NaAuSrSe2 (P2/c)
functional: DFT (PBEsol)
lowest ω_opt(Γ) (< 0 if imaginary): 40.66 cm^-1
mean electronic dielectric constant ε_∞: 5.920
n_∞ (orientational average): 2.433

HgSbP (Cm), +0.8% uniaxial strain along [010]
functional: r2SCAN+D3(BJ)
lowest ω_opt(Γ) (< 0 if imaginary): 26.29 cm^-1

Cu3Pd (R-3m)
functional: DFT (PBEsol)
lowest ω_opt(Γ) (< 0 if imaginary): -43.22 cm^-1

Sn2PbSiO8 (Cmm2)
functional: PET-OMAD-S (machine-learned potential)
lowest ω_opt(Γ) (< 0 if imaginary): 85.40 cm^-1
isotropic average of the lattice thermal conductivity tensor at 300 K: 12.35 W/mK
average κ_L at 300 K (isotopically pure): 12.52 W/mK

ordered GaTe0.25Se0.25S0.5 (Cm), +2% biaxial strain in the (100) plane
functional: rVV10
lowest ω_opt(Γ) (< 0 if imaginary): 55.31 cm^-1

FrCsPb2F6 (Fm-3m), -2.4% biaxial strain in the (111) plane, other dimensions held
functional: PET-MAD-S 1.6 (machine-learned potential)
lowest ω_opt(Γ) (< 0 if imaginary): -67.93 cm^-1

Ti2Rh (I4/mmm), -1.2% biaxial strain in the (001) plane
functional: DFT (r2SCAN)
lowest ω_opt(Γ) (< 0 if imaginary): 178.2 cm^-1

Mg2GeO4 (P-3m1)
functional: DFT (r2SCAN)
lowest ω_opt(Γ) (< 0 if imaginary): 129.7 cm^-1
mean electronic dielectric constant ε_∞: 2.974
n_∞ (orientational average): 1.725
optical birefringence (extraordinary minus ordinary): 0.063
experiment: Mg2GeO4 (spinel, Fd-3m): refractive index 1.768 (at 589 nm)

ZrVS3Se (P3m1), on the lattice of ZrSnS3Se
functional: r2SCAN+rVV10
lowest ω_opt(Γ) (< 0 if imaginary): -158.3 cm^-1

BaSrSbI (R3m)
functional: DFT (PBEsol)
lowest ω_opt(Γ) (< 0 if imaginary): 54.39 cm^-1

ZrNi5 (Cmmm), +1.6% uniaxial strain along [010]
functional: EAM (force field)
lowest ω_opt(Γ) (< 0 if imaginary): 129.5 cm^-1

CuInTe2 (I-42d)
functional: CHGNet 0.3.0 (machine-learned potential)
lowest ω_opt(Γ) (< 0 if imaginary): 16.37 cm^-1